Within PBEsol ΔSCF on r2SCAN+rVV10 geometries, an F atom (bonded to Hf; accepting an H bond from O) of intact adsorbed HfF4 on non-crystalline HfO₂ carrying 6.7 OH per nm² of surface (adsorbed at a surface density of 0.84 × 10¹⁴ per cm²) (remark: its lab check passed, but had no case like this; one small patch, and a learned potential made the glass) is found to have a binding energy E_b of the fluorine 1s level with respect to the vacuum level of the surface without adsorbates (calibrated to one measured line) of 689.32 eV.

Within r2SCAN ΔSCF on r2SCAN+rVV10 geometries, a surface F atom (bonded to Al; accepting an H bond from Br; 0.4 Å above the adsorbate-free surface's top heavy atom) beside intact adsorbed HBr on amorphous Al₂O₃ with a surface fluorine density of 7.2 nm⁻² (adsorbed at a surface density of 0.90 × 10¹⁴ per cm²) (remark: its lab check passed, but had no case like this; one small patch, and a learned potential made the glass; the surface is metastable, as it has a lower form; a bond of the surface opens) is found to have a binding energy E_b of the fluorine 1s level with respect to the vacuum level of the surface without adsorbates (calibrated to one measured line) of 691.84 eV.

An F atom (in F3W; bonded to W; accepting an H bond from O; one of 3 alike) of the adsorbed product of the step O-H* + (O)2WF4* → (O)3WF3* + HF (earlier: WF6 binds at O-H and loses F as HF, then the grafted group loses F as HF to another O-H) on non-crystalline SiO₂ carrying 4.1 OH per nm² of surface (adsorbed at a surface density of 0.69 × 10¹⁴ per cm²) was studied in r2SCAN ΔSCF on r2SCAN+rVV10 geometries (remark: its lab check passed, but had no case like this; one small patch, and a learned potential made the glass; the surface is metastable, as it has a lower form; the product may have lower forms), where its binding energy E_b of the fluorine 1s level with respect to the vacuum level of the surface without adsorbates (calibrated to one measured line) equals 691.60 eV.